{"formula": "AgGd3O6", "sg": "P-1", "xc": "r2SCAN+rVV10", "ρ [g cm⁻³]": 8.08, "decomposition energy ΔEd (compound minus competing phases) [meV/atom]": -16, "cohesive energy Ec [eV per atom]": 6.23}
{"formula": "Al2EuLuO6", "sg": "Pmc2_1", "xc": "r²SCAN", "shear elastic modulus [GPa]": 125, "modulus of elasticity [GPa]": 312}
{"formula": "As2AuCs5", "sg": "R-3m", "xc": "HSE", "calculated Eg (direct) [eV]": 1.78, "calculated band gap including spin-orbit coupling [eV]": 1.30}
{"formula": "LiAuO2", "sg": "C2/m", "xc": "r2SCAN+rVV10", "total magnetic moment per atom [μ_B/atom]": 0.00}